{"compound": "PtTe2", "system": "Ti substituting for Pt in a sheet, 1 in 12", "method": "HSE06 hybrid DFT", "length of lattice vector a [angstrom]": 3.945, "vertical height h between the lowest and highest atoms [angstrom]": 3.357, "doped-site bond distance d_avg, averaged over the 6 nearest neighbours [angstrom]": 2.785, "areal strain based on area per atom [%]": -1.278}